Calculated properties

NiWP2 in P63/mmc; r2SCAN+rVV10; density of states N(E) averaged over approximately EF ± 0.2 eV 0.234 states/eV per atom
orthorhombic Ru7Ti2 in Fmmm, no. 69; r²SCAN; density of states N(E) averaged over approximately EF ± 0.2 eV 1.209 states/eV per atom
orthorhombic IrMg2Ca in Cmcm, no. 63, (001) biaxial strain, ε = +0.5%; LDA; density of states N(E) averaged over approximately EF ± 0.2 eV 0.402 states/eV per atom
tetragonal Cu2Ag2Co in I4/mmm, no. 139, +2% biaxial strain in (001), no Poisson relaxation; PBEsol; density of states N(E) averaged over approximately EF ± 0.2 eV 0.771 states/eV per atom; spin polarization ratio near the Fermi energy -59.94 %; largest local magnetic moment (spin contribution) 1.521 Bohr magnetons; orbital magnetic moment of the most magnetic element 0.114 Bohr magnetons; energy difference ΔE with respect to the unstrained lattice 9.380 meV atom⁻¹; mean in-plane stress (negative in compression) 5.505 GPa